First-principles data

Task: estimate the DFT-PBEsol result for Ba8ZnHg3O12 (P1).
Answer: alloy formation enthalpy from the C2/c parent compounds Ba2ZnO3 and Ba2HgO3 5.351 meV/atom

Q: What does vdW-DF2 give for Ba4ZnHgO6 (Cc) (remark: doubtful: it includes the strain energy of another functional's geometry)?
A: The alloy formation enthalpy from the C2/c parent compounds Ba2ZnO3 and Ba2HgO3 is 10.40 meV/atom.